Calculated properties

Compound  Symmetry  Case  Method  Remark  Result  measured
TiIrBr$_6$  C2  -  PBE+D3(BJ)  -  largest local magnetic moment (spin contribution) 0.858 Bohr magnetons  -
ordered Sn$_{0.5}$Si$_{0.5}$O$_2$ (0 1 0)  Cmmm  film thickness 9.8 Å  PBEsol+D3(BJ)  doubtful: it includes the strain energy of another functional's geometry  surface energy 1.69 J m⁻²  -
CaMgS2  R-3m  (11-20) surface, 3.8 Å film  PBEsol  -  mean NN distance 2.459 Å; z$_{max}$ − z$_{min}$ of the slab's atomic positions 2.062 Å; shortest interatomic distance d$_{min}$ 2.397 Å  -
Li3Ga2AlO6  C2/m  (010) surface, 8.6 Å film  PBEsol  -  E$_{vac}$ − E$_{CBM}$ 3.12 eV  -
Hg$_2$Zn$_3$Te$_2$SSe$_2$  Cm  -  PBEsol  doubtful: it includes the strain energy of another functional's geometry  ΔH$_{mix}$ relative to Hg$_2$Zn$_3$S$_3$Se$_2$ (R3m) and Hg$_2$Zn$_3$Te$_3$Se$_2$ (R3m) 15.03 meV/atom  -
In2GaAlO6  R3  neutral Al vacancy, 40-atom cell  PBE  doubtful  total spin magnetic moment of the cell 2.998 Bohr magnetons  -
1T-SnSSe  -  two-dimensional crystal, layer count 2  LDA  -  energy of cleavage 0.28 J m⁻²  -
In$_3$Al$_2$As$_2$Sb$_3$ (1 0 0)  Imm2  film thickness 8.9 Å  LDA  doubtful: it includes the strain energy of another functional's geometry  surface energy 0.61 J m⁻²  -
lanthanum orthotantalate (0 1 0)  C2/c  film thickness 17.1 Å  PBE0@PBE  -  theoretical bandgap energy 6.48 eV  -
wurtzite magnesium monoxide (11-20)  -  film thickness 5.0 Å  r2SCAN+D4  -  ionization potential (IP) 5.59 eV  MgO (Fm-3m): ionisation energy = 6.7 eV (MIES)
ZrTa2C3  P-3m1  neutral C vacancy (next to 3 Ta and 3 Zr), 24-atom cell, from the pure elements  PBEsol  -  formation enthalpy 1.06 eV  -
1T-platinum(IV) selenide  P-3m1  two-dimensional crystal, 1L nanosheet  PBE+D3(BJ)  -  mean NN distance 2.517 Å; thickness excluding van der Waals radii 2.650 Å; a-axis length 3.706 Å  -